[r²SCAN] tetragonal LiAuF4 in I4/mcm, No. 140: clamped-ion dielectric permittivity ε(∞) = 2.77
[DD-r2SCANH with spin-orbit coupling] tetragonal AgHgAuI4 in I-4, No. 82: excess of the smallest direct bandgap over the fundamental bandgap at the DD-r2SCANH level = 0.00 eV
[r2SCAN+rVV10] rhombohedral BaLuTe2 in R-3m, No. 166: solar-weighted absorptance of a planar surface = 62 %, plasmonic figure of merit −ε′/ε″ at 800 nm = 0.20
[r2SCAN+rVV10] MgTeO4 in Cmmm: electron density-of-states effective mass = 0.33 m_0, minimum directional electron effective mass = 0.27 m_0, m*e along the heaviest axis = 0.50 m_0, energy separation to the next conduction band at the CBM = 2.60 eV, density of states effective mass of holes mdh = 1.61 m_0, lowest hole effective mass in any crystal direction = 1.21 m_0